DFT results

a-Si3N4 slab terminated by NH2 (4.3 nm⁻²) and NH (4.3 nm⁻²), reaction C6H4N3* + H2O → benzotriazole + OH* at a full inhibitor layer of benzotriazole (bound by benzotriazole + NH2* → C6H4N3* + NH3; 3.4 per nm²), 1.16 nm² cell, gas at 10 Pa
functional: transition-state theory on optB88-vdW//r²SCAN+rVV10
remark: r2SCAN+rVV10 missed its lab check on layers' densities and losses; its edge-sharing tetrahedra may be unusually reactive; one patch of a glass that a learned potential made; the saddle covers only part of the step; the slab has a lower form; the top comes before the co-reactant splits
Arrhenius parameter Ea for the rate constant from the adsorbed state at 250 °C: 1.73 eV
log10 of the forward rate constant from the adsorbed state (s⁻¹) at 250 °C: -5.5
log10 of the reverse rate constant in s⁻¹ at 250 °C: -5.5
log10 of the probability of reaction per gas-surface collision at 250 °C: -16.0

amorphous SiO2 with a methylated surface, used as a model of SiOCH, having 2.8 Si-CH3 and 1.4 OH per square nanometer, reaction Ru(tmm)(CO)3 → Ru(tmm)(CO)2* + CO (Ru(tmm)(CO)3 = tricarbonyl(trimethylenemethane)ruthenium) at a full inhibitor layer of butanoic acid (bound by nPrCOOH + OH* → C4H7O2* + H2O; 0.7 per nm²), 1.45 nm² cell, gas at 10 Pa
functional: transition-state theory on HSE06-D3(BJ)//r²SCAN+rVV10
remark: not checked against measurements; an unconfirmed saddle; one patch of a glass that a learned potential made; the slab may have a lower form; with estimated vibrations
Arrhenius parameter Ea for the rate constant from the adsorbed state at 250 °C: 1.76 eV
log10 of the forward rate constant from the adsorbed state (s⁻¹) at 250 °C: -3.9
log10 of the reverse rate constant in s⁻¹ at 250 °C: 9.1
log10 of the probability of reaction per gas-surface collision at 250 °C: -16.4

bare Ru(0001) slab, reaction Hf(OtBu)4 → C16H35HfO4* + H* (by C-H scission; Hf(OtBu)4 = tetrakis(tert-butoxo)hafnium) at a full inhibitor layer of butanal (bound by butanal → C4H7O* + ½ H2; 3.8 per nm²), less one molecule per cell,, 1.57 nm² cell, gas at 10 Pa
functional: transition-state theory on optB88-vdW//r²SCAN+rVV10
remark: not checked against measurements; with estimated vibrations
Arrhenius parameter Ea for the rate constant from the adsorbed state at 250 °C: 1.02 eV
log10 of the forward rate constant from the adsorbed state (s⁻¹) at 250 °C: 1.5
log10 of the reverse rate constant in s⁻¹ at 250 °C: 7.2
log10 of the probability of reaction per gas-surface collision at 250 °C: -5.3

amorphous Al2O3 slab with a surface OH density of 7.2 nm⁻² after a single ligand exchange between Mo(NMe2)4 and O-H* giving O-Mo(NMe2)3* and Me2NH, reaction Mo(NMe2)3* + H2 → MoH(NMe2)2* + HNMe2, 1.11 nm² cell, gas at 10 Pa
functional: transition-state theory on optB88-vdW//r²SCAN+rVV10
remark: not checked against measurements; a spin crossing wasn't calculated; a structure isn't fully relaxed; its electronic state is in doubt; one patch of a glass that a learned potential made; the path was followed in a higher electronic state; the precursor's own reaction is doubtful; the slab has a lower form
Arrhenius parameter Ea for the rate constant from the adsorbed state at 250 °C: 0.58 eV
log10 of the forward rate constant from the adsorbed state (s⁻¹) at 250 °C: 6.0

bare W(110) slab, reaction Ru(tmm)(CO)3 → C7H5O3Ru* + H* (by C-H scission; Ru(tmm)(CO)3 = tricarbonyl(trimethylenemethane)ruthenium) at a full inhibitor layer of butylphosphonic acid (bound by BuPO3H2 → PC4H10O3* + ½ H2; 5.4 per nm²), 1.48 nm² cell, gas at 10 Pa
functional: transition-state theory on r²SCAN+rVV10
remark: not checked against measurements; from a constrained structure, not a true saddle; the inhibitors move aside, over an unknown barrier; with estimated vibrations
Arrhenius parameter Ea for the rate constant from the adsorbed state at 250 °C: 4.64 eV
log10 of the frequency factor for reaction of the adsorbed molecule in s⁻¹ at 250 °C: 10.3
log10 of the forward rate constant from the adsorbed state (s⁻¹) at 250 °C: -34.4
log10 of the probability of reaction per gas-surface collision at 250 °C: -48.4